Simulation summary

r²SCAN run on MoAu2Cu (No. 99) finished: (ρλ)_c = 20.52 10⁻¹⁶ Ω m²
HISS run on Ag2CdTiS2Te2 (No. 42) finished: calculated min. direct gap = 1.433 eV
PET-OMat-S (machine-learned potential) run on VFeB2 (No. 38), 10 GPa (remark: without LO-TO splitting) finished: highest Γ-point phonon frequency = 841 cm⁻¹
GGA-PBEsol run on SrAg2P4 (No. 139) finished: density of electronic states g(E) within roughly 0.2 eV on either side of the Fermi level = 0.363 states/eV per atom, shear modulus (VRH average) = 12.28 GPa, Hill-averaged Young's modulus = 34.88 GPa, elastic modulus C11 = 115.3 GPa, elastic modulus C12 = 40.93 GPa, elastic modulus C13 = 61.97 GPa
GGA-PBEsol run on GeNi3Si2 (No. 99), lattice parameters set to PtNi3Si2 values finished: (ρλ)_c = 8.392 10⁻¹⁶ Ω m²
LDA run on ordered Zr0.5Ti0.5SiO4 (No. 71), lattice parameters set to ZrTiGe2O8 values finished: calculated min. direct gap = 1.253 eV
r²SCAN run on HfNbN2 (No. 164), superlattice with 2/2 periodicity finished: mass per unit volume = 11.18 g/cm3, mean nearest-neighbour distance = 2.221 Å, lattice parameter along the a axis = 3.056 Å, cell parameter along the c axis = 11.00 Å, Nb–neighbour distance averaged over the 6 closest atoms = 2.230 Å, Hf–neighbour distance averaged over the 6 closest atoms = 2.244 Å
WC+SOC run on MgTiCu2Ga2 (P-3m1), on the lattice of MgScCu2Ga2 finished: density of electronic states g(E) within roughly 0.2 eV on either side of the Fermi level = 0.351 states/eV per atom